DFT results

Task: estimate the LAK on r2SCAN geometries result for an O atom (bonded to 3 In and 1 Ga; 3.50 Å from the defect) at interstitial H (charge -1; as a hydroxyl; nearest metals In at 2.4 Å, Ga at 2.4 Å, In at 2.6 Å, In at 2.6 Å and In at 3.1 Å) in amorphous In-Ga oxide (In:Ga = 2:1) (remark: such values missed their lab check; a learned potential made the glass; metals trap two of the electrons, and in HSE06 such forms are almost never as stable as charge +1; includes a lasting rearrangement of the glass).
Answer: quadrupole coupling C_Q of ¹⁷O 1.71 MHz

Q: What does HSE06 on r2SCAN geometries give for an In atom (neighbours O at 2.07, 2.07, 2.22 and 2.33 Å; H at 1.89 Å; nearest metal Zn at 3.08 Å; 1.89 Å from the defect) at an O vacancy holding two H (charge 0; as two H on metals; the missing O was bonded to 2 In and 2 Zn; nearest metals Zn at 2.0 Å, In at 2.1 Å, Zn at 2.5 Å, In at 2.7 Å and In at 3.4 Å) in a-InZnO (In:Zn = 1:1) (remark: such values missed their lab check, which had only other elements; a learned potential made the glass; the structure isn't a minimum in HSE06)?
A: The quadrupole coupling C_Q of ¹¹⁵In is -300 MHz and the field-gradient asymmetry η is 0.68.

Q: What does GGA-PBEsol give for the band of the antisymmetric C-H stretch of CH3 bonded to C (7 modes per cell) at the reacting site after the step Hf(NEtMe)4 → Hf(NEtMe)3* + NEtMe* on clean p(2×2)-reconstructed Ge(100) surface with asymmetric dimers (simulation cell of 1.3 nm²) (remark: not checked against measurements; another conformer than in r2SCAN+rVV10; the product may have lower forms; rough, from few k-points)?
A: The infrared intensity (per cell, summed over both in-plane directions) is 210 km/mol.

Task: estimate the GGA-PBEsol result for the $\mathrm{Ti_{Ta}}$–$\mathrm{V_{Ta}}$ complex in bcc Ta (at the lowest point of the migration energy curve) (remark: a rival form or path lies close; this method missed its lab check).
Answer: relaxation volume -8.8 Å³

Task: estimate the rev-vdW-DF2 result for the reaction Ti(N(CH3)2)* + H* → Ti* + HN(CH3)2* on Si/Ti-terminated Ti5Si3(0001) (remark: this method missed its lab check; the program warned about an electronic state; the saddle is only one stage's, and another may be higher; DFT didn't follow the whole path).
Answer: activation barrier from the separately adsorbed reactants 1.98 eV

Task: estimate the LC-ωPBE result for a Si dangling bond with three O back bonds near the interface of SiO$_2$ on 4H-SiC{0001} polar faces (4.6 Å into the amorphous SiO2 from interface 1, the Si face, (0001), of 4H-SiC against SiO2, total charge 0, reaction: Si• + H2S → Si-SH + H) (remark: one path at one site in one model; an end point may not be fully relaxed; not checked against measurements).
Answer: reverse barrier 0.20 eV

Task: estimate the r2SCAN ΔSCF on r2SCAN+rVV10 geometries result for a surface Y atom (bonded to 5 O, and to O of the adsorbate; 1.4 Å below the adsorbate-free surface's top heavy atom; one of 3 alike) beside reacted acetic acid (split into C2H3O2 (on Y) and H (on O)) on fluorinated (111) surface of cubic bixbyite Y$_2$O$_3$ with 3.1 bridging F atoms per nm² (θ = 0.52 nm⁻²) (remark: its lab check passed, but had no case like this; its calibration, in a metal, may not carry over; other products may be lower; less sure for a transition metal in a compound).
Answer: core-level Y 3d5/2 binding energy (from the vacuum level of the adsorbate-free surface, calibrated to one measured line) 161.42 eV

Q: What does r2SCAN molecular dynamics give for the recoil ejection of H from the surface of non-crystalline Al$_2$O$_3$ with OH, in reconstructed form (T = 0 K, cell area A = 1.11 nm², outward recoil ⊥ surface, outermost H bound to 1 surface O) (remark: not checked against measurements; a weaker kick sends it skimming sideways, and might free it in the end; a learned potential made the glass; from the kinematics of one elastic head-on hit from behind, so not a sputtering threshold)?
A: The minimum He ion energy to give the threshold recoil is 10.4 eV, the minimum Ne ion energy to give the threshold recoil is 37.1 eV, the minimum Ar ion energy to give the threshold recoil is 69.9 eV, the minimum Kr ion energy to give the threshold recoil is 143 eV, the minimum Xe ion energy to give the threshold recoil is 222 eV and the minimum electron energy to give the threshold recoil is 3.08 keV.

Task: estimate the r2SCAN+rVV10 on rev-vdW-DF2 geometries result for an ordered monolayer of the alcohol C18H38O (R-OH → RO* + H*, R = octadecyl, H* on a surface anion) on bare rutile TiO2(110) (remark: not checked against measurements; sensitive to the slab's thickness; a small difference, which magnifies errors; at one density or more, not every molecule is bonded to the surface; at one density or more, protons moved, so the layer isn't quite the equation's product).
Answer: reaction energy per added molecule (on going from 3.49 to 5.23 per nm², negative if favourable) -1.5 eV

Task: estimate the transition-state theory on HSE06-D3(BJ)//r2SCAN+rVV10 with a ωB97M-V cluster correction result for the etch step (*O)SiF3 + Cl(g) → *O• + SiClF3(g) (Cl• breaking the last Si-O back bond, from the Si side; once the site has reacted with 2 HF) on α-cristobalite SiO2(101) with 4.9 F per nm² (1.63 nm² cell) (remark: r2SCAN+rVV10 missed its lab check on barriers; semilocal DFT tends to lower or remove radicals' barriers; without the halogen atom's spin-orbit coupling).
Answer: log10 of the rate of crossing the barrier in s⁻¹ (from the gas at 1 Torr, per free site, 25 °C) -22.5, log10 of the rate of crossing the barrier in s⁻¹ (from the gas at 1 Torr, per free site, 250 °C) -11.1 and log10 of the rate of crossing the barrier in s⁻¹ (from the gas at 1 Torr, per free site, 600 °C) -4.9

Task: estimate the harmonic transition-state theory on optB88-vdW//rev-vdW-DF2 result for H$_2$O$_2$* dissociation to OOH* + H* on Cl/Rh(111) with 6.0 Cl atoms/nm² (A = 1.01 nm²) (remark: the same calculation in rev-vdW-DF2 missed its lab check on clean surfaces' barriers; an adsorbed state may be short-lived).
Answer: log10 of the forward rate constant in s⁻¹ (200 °C) 6.0, log10 of the forward rate constant in s⁻¹ (300 °C) 7.1, log10 of the forward rate constant in s⁻¹ (400 °C) 7.9 and log10 of the backward rate constant in s⁻¹ (300 °C, per site at unit coverages) 10.4

Q: What does r2SCAN+rVV10 give for the reaction H2O(g) → OH* + H* (dissociative adsorption) at two atoms of one trimer (bare As and bare As) on GaAs (111)B (clean, 2x2 reconstruction) (surface supercell of 1.66 nm²) (remark: this method missed its lab check on barriers; other bonds change too)?
A: The reverse barrier is 0.46 eV.

Q: What does TASK give for near-interface C_O in an a-Al$_2$O$_3$/a-InGa$_3$Zn$_2$O$_8$ stack (1.0 angstroms inside the InGa$_3$Zn$_2$O$_8$ (amorphous) from interface 1) (remark: one site in one model; shallow levels aren't counted; includes a wider rearrangement of the stack)?
A: The stable charge with the Fermi level at the VBM of amorphous InGa3Zn2O8 is 6 e and the stable charge with the Fermi level at the CBM of amorphous InGa3Zn2O8 is -2 e.

Task: estimate the r²SCAN result for an O atom (bonded to 3 Ga; 3.82 Å from the defect) at an O vacancy (charge 0; the missing O was bonded to 1 In and 2 Ga; nearest metals Ga at 1.3 Å, In at 1.9 Å, Ga at 2.0 Å, Zn at 3.3 Å and Ga at 3.4 Å) in amorphous multicomponent oxide with In, Ga and Zn cations in a mole ratio of 1:4:1 (remark: not checked against measurements; a learned potential made the glass; with the core hole its sign may differ).
Answer: initial-state O 1s binding-energy shift (relative to its element's mean in the defect-free film) -0.49 eV and initial-state O 1s binding-energy shift (relative to the same atom without the defect) 0.27 eV

Task: estimate the r2SCAN+rVV10//rev-vdW-DF2 result for the reaction NH3* → NH2* + H* on Ir(111) precovered with 2.9 PF3 per nm² (1.03 nm² cell) (remark: the same calculation in rev-vdW-DF2 missed its lab check on clean surfaces' barriers).
Answer: activation barrier from the adsorbed reactant 1.43 eV, reverse activation barrier from the separately adsorbed products 1.08 eV and energy of the transition state less that on the clean surface, both relative to the gas 0.03 eV

Q: What does RPBE+D4 give for Nb at the coincidence interface of Mo(110) with two sheets of graphene (one solute atom per 1.12 nm², matched at 16:22 surface cells, rotated by 6.2°, graphene strained by -0.1% and -2.6%) (remark: the same calculation in r2SCAN missed its lab check; an idealized interface, with no sites tried inside the graphene; its dispersion energy is unsure; its electronic state is unsure)?
A: The Rice-Wang change in the work of separation per solute atom (negative if embrittling) (solute on the Mo fracture surface) is -0.39 eV.

Q: What does HISS give for the $\mathrm{Sn_{Hf}}$–$\mathrm{Ta_{Hf}}$ complex in m-HfO$_2$ (spin-polarized, total moment 0 μB at charge state -1 and 1 μB at charge state -2, not the lowest-energy structure but a metastable one at charge state -1) (remark: the host also self-traps holes; such values missed their lab check)?
A: The vertical emission energy if radiative (hole capture at charge -2) is 4.49 eV and the vertical photoionization energy (hole release from charge -1) is 6.43 eV.

Q: What does r²SCAN give for a Ga atom (bonded to 4 O; 2.96 Å from the defect) at an O vacancy holding one H (charge -1; as H on metal; the missing O was bonded to 2 Ga and 1 Zn; nearest metals Zn at 1.8 Å, Ga at 1.8 Å, Ga at 2.4 Å, Ga at 3.0 Å and Ga at 3.2 Å) in amorphous Ga-Zn oxide (Ga:Zn = 2:1) (remark: such values missed their lab check; a learned potential made the glass; it may ionize in a larger cell; metals trap two of the electrons; the sign means little, as η is near 1)?
A: The quadrupole coupling C_Q of ⁷¹Ga is -18.7 MHz and the field-gradient asymmetry η is 0.90.

Task: estimate the DD-r2SCAN result for a $\mathrm{Bi_{Hf}}$ center in tetragonal HfSiO$_4$ (I4$_1$/amd) (total spin moment of 1 μB in the 0 charge state and 0 μB in the -1 charge state) (remark: such barriers missed their lab check, and real ones can be far lower).
Answer: classical capture barrier from the configuration-coordinate curves (hole capture at charge -1) 1.00 eV and Marcus capture barrier (hole capture at charge -1) 0.71 eV

Q: What does ωB97M-V/SMD//B3LYP-D4 give for the intermediate in the aqueous oxidation of the Si-Si bond of SiH(NH2)2-SiH3 (a cluster model of silicon-rich nitride) by peracetic acid (3 further explicit waters, etchant at 1 mol/L, multistep oxidation; at this point: adduct)?
A: The Si-Si Wiberg bond order (bond to the leaving group) is 0.92, the intrinsic atomic orbital charge on the central Si is 1.10 e, the intrinsic atomic orbital charge on the leaving Si is 0.31 e and the Si-O Wiberg bond order (new bond) is 0.47.

Q: What does HSE06 on r2SCAN+rVV10 geometries give for the antipolar Pbca phase of HfO$_2$ with 12.5% Ce substitution on the cation sublattice (in-plane lattice fixed to the polar phase's (001) plane at 0% biaxial strain, most stable orientation of this phase, one Hf$_{28}$Ce$_4$O$_{64}$ special quasirandom structure) (remark: not checked against measurements)?
A: The highest filled level relative to the polar Pca21 film's (aligned at the anions) is -0.10 eV and the lowest empty level relative to the polar Pca21 film's (aligned at the anions) is -0.03 eV.

Q: What does LAK ΔSCF on r2SCAN geometries give for a random atom in a-InGaO (In:Ga = 1:5) (defectless) (remark: not checked against measurements; a learned potential made the glass)?
A: The core-level In 3d binding-energy shift (relative to its element's mean in the defect-free film, mean over 16 sites) is -0.01 eV, the core-level In 3d binding-energy shift (relative to its element's mean in the defect-free film, lowest of 16 sites) is -0.51 eV, the core-level In 3d binding-energy shift (relative to its element's mean in the defect-free film, highest of 16 sites) is 0.39 eV, the scatter (1σ) of the core-level In 3d binding-energy shift (over 16 sites) is 0.26 eV, the core-level In 3d binding-energy shift (relative to its element's mean in the defect-free film, mean over the 5 sites where it's bonded to 5 O) is 0.13 eV and the core-level In 3d binding-energy shift (relative to its element's mean in the defect-free film, mean over the 11 sites where it's bonded to 6 O) is -0.07 eV.

Task: estimate the r2SCAN+rVV10 with HSE06 band edges + a hydrogenic model with r2SCAN's band mass result for Br on Se's site in MgZnSe2 (P-4m2) (an ordered alloy) (remark: the host's gap may be too narrow; this method missed its lab check).
Answer: transition level above valence band (+1/0) 2.90 eV and transition level below conduction band (+1/0) 0.04 eV

Task: estimate the r2SCAN on HSE06 geometries result for Tc incorporated on the Ga sublattice in beta-Ga₂O₃ (charge +2, spin 1, on the Ga site with 6 O at a mean 2.00 Å, about C1 symmetry, nucleus: Ga with 6 O at 1.91 to 2.18 Å, 3.17 Å from the atom with the most spin) (remark: the isotropic part lacks core polarization; in a test radical the isotropic part was over 25% off the all-electron value).
Answer: isotropic ⁶⁹Ga hyperfine coupling a 38.5 MHz and axial ⁶⁹Ga hyperfine coupling b (A∥ = a + 2b) 1.55 MHz